Computed values

When a La_Hf center in monoclinic hafnium oxide is calculated with r²SCAN, the minimum La–O interatomic distance in charge state +1 is 2.23 angstrom, the La off-site displacement, q = +1 is 0.12 angstrom, the minimum La–O interatomic distance in charge state 0 is 2.22 angstrom and the La off-site displacement, q = 0 is 0.13 angstrom.
We ran HSE06 on a La_Ti center in tetragonal perovskite barium titanate (remark: the perfect host is probably unstable at 0 K) and found that its minimum La–O interatomic distance in charge state 0 is 2.23 angstrom, its La off-site displacement, q = 0 is 0.11 angstrom, its minimum La–O interatomic distance in charge state -1 is 2.24 angstrom and its La off-site displacement, q = -1 is 0.06 angstrom.
When a La_Nb center in ferroelectric lithium niobate (R3c) is calculated with HSE06, the minimum La–O interatomic distance in charge state +4 is 2.24 angstrom, the La off-site displacement, q = +4 is 0.38 angstrom, the minimum La–O interatomic distance in charge state +2 is 2.24 angstrom, the La off-site displacement, q = +2 is 0.20 angstrom, the minimum La–O interatomic distance in charge state -2 is 2.24 angstrom and the La off-site displacement, q = -2 is 0.15 angstrom.
We ran r²SCAN on a La_Y center in YAG (YAG) (remark: this charge state isn't settled) and found that its minimum La–O interatomic distance in charge state +1 is 2.37 angstrom and its La off-site displacement, q = +1 is 0.02 angstrom.
When La on Y's site in cubic Y2O3 (Ia-3) (on the 8a site with 6 O neighbours at a mean 2.28 Å) is calculated with r²SCAN (remark: this charge state isn't settled), the minimum La–O interatomic distance in charge state +1 is 2.36 angstrom and the La off-site displacement, q = +1 is 0.03 angstrom.
When a La_Al center in sapphire (alumina) is calculated with r²SCAN, the minimum La–O interatomic distance in charge state +1 is 2.13 angstrom, the La off-site displacement, q = +1 is 0.54 angstrom, the minimum La–O interatomic distance in charge state 0 is 2.13 angstrom and the La off-site displacement, q = 0 is 0.56 angstrom.
We ran DD-RSH-CAM on a La_Ga center in β-gallium oxide (4i Wyckoff site, 6 O neighbours, mean distance 2.00 Å) (remark: this charge state isn't settled) and found that its minimum La–O interatomic distance in charge state +2 is 2.22 angstrom, its La off-site displacement, q = +2 is 0.48 angstrom, its minimum La–O interatomic distance in charge state +1 is 2.26 angstrom, its La off-site displacement, q = +1 is 0.33 angstrom, its minimum La–O interatomic distance in charge state 0 is 2.24 angstrom and its La off-site displacement, q = 0 is 0.28 angstrom.
When a La_Mg center in periclase (magnesium oxide) is calculated with HSE06 (remark: this charge state isn't settled), the minimum La–O interatomic distance in charge state +1 is 2.27 angstrom and the La off-site displacement, q = +1 is 0.01 angstrom.
When a La_Ge center in alpha-quartz germanium dioxide is calculated with DD-RSH-CAM (remark: this charge state isn't settled), the minimum La–O interatomic distance in charge state -1 is 2.21 angstrom and the La off-site displacement, q = -1 is 0.31 angstrom.
We ran r²SCAN on La on Hf's site in HfZrO4 (P-1) (an ordered alloy) and found that its minimum La–O interatomic distance in charge state +1 is 2.23 angstrom, its La off-site displacement, q = +1 is 0.22 angstrom, its minimum La–O interatomic distance in charge state 0 is 2.24 angstrom and its La off-site displacement, q = 0 is 0.19 angstrom.